DFT results

r2SCAN+rVV10 gives Sr-doped polar orthorhombic ZrO$_2$ (Pca2₁) with Sr on 3.12% of cation sites and charge-compensating vacancies on 1.56% of O sites ((111) film, +2% biaxial strain, one Zr$_{31}$SrO$_{63}$ SQS) a Bader charge of Sr (average) of 1.60 e, a Bader charge of Zr (average) of 2.69 e and a Bader charge of O (average) of -1.35 e.
r2SCAN+rVV10 predicts that Sr-doped monoclinic HfO$_2$ (P21/c) with Sr on 3.12% of cation sites and charge-compensating vacancies on 1.56% of O sites (ε$_{xx}$ = ε$_{yy}$ = +2% referred to the polar phase's (001) plane, this phase's own lowest-energy orientation, one SQS realization, Hf$_{31}$SrO$_{63}$) has a Bader charge of Sr (average) of 1.59 e, a Bader charge of Hf (average) of 2.72 e and a Bader charge of O (average) of -1.36 e.